Calculations on Cd2Cs2Br5Cl (No. 139) with LDA (remark: doubtful: it includes the strain energy of another functional's geometry) yield an energy of mixing ΔE_mix (reference states: CsCdCl3 and CsCdBr3, both in space group Pm-3m) of 3.159 meV per atom.